First-principles data

vapor-phase conversion of SnCl2 and Al(C2H5)3 into Sn(C2H5)Cl and Al(C2H5)2Cl by exchange of ligands by r²SCAN-D4//ωB97X-D3(BJ) (remark: not checked against measurements) → reaction enthalpy at 298 K -18.1 kJ/mol
4H-silicon carbide, defect pair of Si on the C site and substitutional Mg on the Si site, on the hexagonal site of Si and the quasi-cubic site of C, net spin 1 μB at charge +1 and 0 μB at charge 0, in a metastable form at charge 0 by DFT-r2SCAN (remark: it has rearranged away from the named sites; one charge is never the lowest (negative U)) → mass-weighted displacement ΔQ between the charge states (+1/0) 2.99 amu^½ Å, largest displacement of an atom between the charge states (+1/0) 0.40 Å
outward hopping of O atoms at the Ti5Si3(0001) surface with Si/Ti termination, 2.1 O atoms/nm², from its most stable site 2.15 to 4.3 Å deep to that up to 2.15 Å deep by RPBE on rescaled rev-vdW-DF2 geometries (remark: not checked against measurements) → overall barrier (without zero-point energy) 2.46 eV
adsorbate-free Co(0001), In atom (bonded to 3 Co of the surface) of reacted InCl3 (split into In (on Co) and 3 × Cl (on Co)), coverage 1.19 per nm² by PBEsol ΔSCF on r²SCAN+rVV10 geometries (remark: not checked against measurements; other products may be lower) → core-level In 3d5/2 binding-energy shift (relative to In bonded to 3 Cl in gaseous InCl3, after adding the adsorbate-free surface's work function) -4.16 eV
the second transition state in the aqueous cleavage of the In-As bond of In(OH)2(H2O)-AsH2 (a cluster model of InAs) by acid hydrolysis with H3O⁺, 6 further explicit waters, etchant at 1 mol/L, hydrolysis; at this point: In-As breaks by ωB97M-V/SMD//B3LYP-D4 (remark: the vibrations don't confirm a saddle) → In-As Wiberg bond order (bond to the leaving group) 0.23, intrinsic atomic orbital charge on the central In 1.51 e, intrinsic atomic orbital charge on the leaving As 0.19 e
Si(111) with adsorbed H covering the rest of the surface, band of the Si-H stretch of SiH bonded to three Si (2 modes per cell) beside the reacting site before the step SiHCl3(g) → SiHCl2* + Cl* (at two neighbouring top atoms (bare Si and bare Si)), 1.2 nm² cell by DFT-PBEsol → harmonic wavenumber (intensity-weighted mean) 2090 cm-1
reaction Ir(C2H4)2(acac)* → Ir(C2H4)(acac)* + C2H4* on Ir(211) precovered with 4.4 Al per nm², 1.82 nm² cell, acac: acetylacetonate by rev-vdW-DF2 (remark: this method missed its lab check on clean surfaces' barriers; an adsorbed state may be short-lived; DFT didn't follow the whole path) → activation barrier from the adsorbed reactant 0.65 eV
interstitial O in amorphous In-Ga-Zn-O with an In:Ga:Zn atomic ratio of 2:3:1, at a site where it rests at charge 0 as a peroxide ion, with O bonded to Ga at 2.09 Å, In at 2.26 Å, In at 2.42 Å, and O bonded to In at 2.18 Å, In at 2.28 Å, Fermi level at the conduction band minimum, against ½O2 by HISS (remark: a learned potential made the glass; not checked against measurements, and a related check on crystals missed; one site in one model) → formation energy (charge 0) 0.90 eV
wurtzite AlN (P63mc), Pd on Al's site, charge 0, spin 3/2, about C3v symmetry, nucleus: Al with 4 N at 1.86 to 1.90 Å, 3.14 Å from the atom with the most spin, mean of 6 alike by DFT-HSE06 (remark: the isotropic part lacks core polarization) → principal ²⁷Al hyperfine value (smallest in size) -0.34 MHz, principal ²⁷Al hyperfine value (middle in size) -1.34 MHz, principal ²⁷Al hyperfine value (largest in size) -1.88 MHz
amorphous In-Ga-Zn oxide (In:Ga:Zn = 2:1:3), O atom (neighbours Zn at 1.85 Å (which has 3 O), Zn at 1.92 Å (4 O), In at 2.09 Å (5 O); 2.56 Å from the defect) at an O vacancy with one H 3.0 Å away (charge 0; as H on metal; the missing O was bonded to 2 In and 2 Zn; the metals nearest to the vacant site are In at 1.8 Å, Zn at 2.1 Å, Zn at 2.1 Å, Zn at 2.5 Å and Zn at 3.4 Å) by DFT-r2SCAN (remark: not checked against measurements; a learned potential made the glass; the structure isn't a minimum in HSE06; this form is never the stable one in HSE06) → isotropic ¹⁷O hyperfine coupling -45.1 MHz, principal ¹⁷O hyperfine value (smallest in size) -37.0 MHz, principal ¹⁷O hyperfine value (middle in size) -37.3 MHz, principal ¹⁷O hyperfine value (largest in size) -60.9 MHz
bare W(110) substrate, ordered monolayer of the carboxylic acid C13H26O2 (R-COOH → RCOO* + ½ H2, R = dodecyl), 4.72 molecules per nm², 1 per cell by rev-vdW-DF2 (remark: this kind of calculation missed its lab check; a carboxylate has bent over, and binds through its carbon too) → monolayer thickness (from the uncoated surface's top atom to the molecules', not counting H) 14.4 Å
C-type yttria, defect pair of substitutional F on the O site and substitutional Ca on the Y site, charge -1, spin 1/2, on the Y site with 6 O at a mean 2.28 Å, about C1 symmetry, nucleus: O with 4 Y at 2.21 to 2.28 Å, 2.25 Å from the atom with the most spin by DD-PBE0 on HSE06 geometries → isotropic ¹⁷O hyperfine coupling a -14.8 MHz, axial ¹⁷O hyperfine coupling b (A∥ = a + 2b) -3.68 MHz, net spin on the atom (in its Voronoi cell) 0.068 electrons